Computed values

corundum-type In2O3 (R-3c), cerium-on-indium substitution (Ce_In), 1 in 12 / DFT-PBEsol (remark: doubtful) / total magnetic moment per cell: 0.408 μ_B / largest on-site spin moment: 0.449 μ_B
PtPdSi (I-4m2), (100) surface, 4.0 Å film / DFT-PBEsol / avg. NN distance rNN: 2.402 Å / separation of the film's two opposite outermost atomic planes: 2.117 Å / smallest interatomic separation: 2.384 Å
ordered Hf0.5Zr0.5O2(0 1 0) surface (P21/m), 3.6 Å film / DFT (LDA) / CBM depth below vacuum: 2.9 eV
Li2CaGeO4 (I-42m) / HSE06@PBE / computed minimum direct band gap: 6.189 eV
MoGe2 (Pnma), (100) surface, 6.3 Å film / DFT-PBE / computed bandgap: 0.0 eV; vs lab value: bulk MoGe2 (phase not stated): band gap 0 eV (metallic, no gap)
MgPt2Al (P21) / DFT-PBEsol / enthalpy of formation: -0.9 eV per atom
PdAu (R-3m) / DFT-PBE / unit cell dimension a: 2.872 Å / lattice parameter c: 13.95 Å / density ρ: 15.17 g cm⁻³ / avg. NN distance rNN: 2.856 Å / smallest interatomic separation: 2.856 Å
AgVOSe (Pmm2) / DFT-r2SCAN / unit cell dimension a: 3.515 Å / unit cell dimension b: 3.856 Å / lattice parameter c: 5.482 Å
GaAlNAs (P3m1), (11-20) surface, 3.5 Å film / DFT-PBE / computed minimum direct band gap: 2.174 eV
VFeCoAl (F-43m), (110) surface, 5.9 Å film / DFT (LDA) / work function φ: 5.0 eV
TiNbN2(0 0 1) surface (I41/amd), 10.7 Å film / optB86b-vdW (remark: doubtful: it includes the strain energy of another functional's geometry) / surface energy: 1.6 J/m^2
NiPd2Sb4 (Cm) / SevenNet-0 (machine-learned potential) / modulus of rigidity (Hill average): 6.71 GPa / E_Hill: 19.61 GPa / highest Gamma-point phonon wavenumber of the calculated cell: 160.9 cm-1 / νH: 0.460 / longitudinal sound speed in the polycrystalline material: 3.285 km s⁻¹ / vt (polycrystal): 0.890 km s⁻¹
ordered Sn0.25Si0.5Ge0.25 (P3m1) / DFT-PBE (remark: doubtful: it includes the strain energy of another functional's geometry) / alloy formation enthalpy from the P3m1 parent compounds SnSi3 and SnGe3: 17.85 meV/atom
InSb, slab model of the (110) surface, about 11 Å thick, with As for the outermost Sb / DFT (LDA) / VBM depth below vacuum: 4.8 eV
SnMgTiTe4 (R3m), free-standing 2D crystal, 2 layers / DFT (LDA) / N(E) within ~0.2 eV of EF: 0.549 states/eV per atom / spin polarization around the Fermi energy: 52.58 % / largest on-site spin moment: 0.557 μ_B
Sc2AlN3(0 0 1) surface (Immm), 18.5 Å film / DFT-PBE / VBM depth below vacuum: 3.4 eV
ZrGeTe(1 0 0) surface (P4/nmm), 7.7 Å film / DFT-r2SCAN / VBM depth below vacuum: 4.6 eV
TiSnS3Se (P3m1), bismuth-on-selenium substitution (Bi_Se), 1 in 4 / PBE+D3(BJ) / computed E_gap (HOMO-LUMO): 0.000 eV
Ti3C2Si (P63/mmc), germanium-on-silicon substitution (Ge_Si), 1 in 8 / DFT-PBE / unit cell dimension a: 3.077 Å / lattice parameter c: 17.75 Å / mean dopant–neighbour distance over the 6 closest atoms: 2.728 Å / volume change per atom: 0.301 %
FeCoSi4(11-20) surface (R-3m), 5.7 Å film / DFT-PBE (remark: doubtful) / N(E) within ~0.2 eV of EF: 0.555 states/eV per atom
TiRuO4 (Cmmm) / DFT-PBE / N(E) within ~0.2 eV of EF: 0.670 states/eV per atom
Ba2SrSi6 (P-1), neutral silicon vacancy defect (Vac_Si) (site 1 of 3), 36-atom cell / DFT-PBEsol / N(E) within ~0.4 eV of EF: 0.363 states/eV per atom
ordered Cd0.5Zn0.5S (P63mc), neutral antisite cadmium on the zinc sublattice (Cd_Zn), 32-atom cell / PBE+D4 / computed widest gap in the density of states around EF: 1.325 eV / computed E_gap (HOMO-LUMO): 1.325 eV
HfTaC2 (R-3m), neutral antisite hafnium on the tantalum sublattice (Hf_Ta), 28-atom cell, from the pure elements / DFT-PBEsol / energy of formation: -0.7 eV
ordered InTe0.25Se0.25S0.5 (Cm) / PBE+D3(BJ) / unit cell dimension a: 17.04 Å / unit cell dimension b: 4.033 Å / lattice parameter c: 6.959 Å / density ρ: 5.128 g cm⁻³ / avg. NN distance rNN: 2.598 Å / ∠(a, c) of the conventional cell: 98.74 °
Ga(0 1 0) surface (Cmce), 3.9 Å film / PBE+D3(BJ) (remark: doubtful: it includes the strain energy of another functional's geometry) / surface energy: 0.8 J/m^2; vs lab value: Ga (Cmce): mean surface energy 0.77 J/m² (293 K)
TiVMnFe(1 1 0) surface (P4mm), 8.1 Å film / DFT-PBE (remark: doubtful: it includes the strain energy of another functional's geometry) / surface energy: 2.8 J/m^2
Ge2BiSb3Te8 (Pm), free-standing 2D crystal, 1 layer / PET-MAD-S 1.6 (machine-learned potential) (remark: doubtful: it includes the strain energy of another functional's geometry) / enthalpy of formation: -0.1 eV per atom
ordered Hf0.5Ti0.5N(1 1 0) surface (P4/mmm), 8.8 Å film / DFT-PBEsol / surface energy: 1.6 J/m^2
ordered In0.2Ga0.4Al0.4As (R3m) / DFT (LDA) / volume per atom: 23 Å³ per atom
Pb3Se2Te (Immm), (100) surface, 8.9 Å film / PW91 / VBM depth below vacuum: 4.5 eV
NbP(1 1 0) surface (I41md), 14.2 Å film / HSE03 (remark: doubtful: the step to a band edge, which was taken from another method's bands, may not hold here) / VBM depth below vacuum: 3.9 eV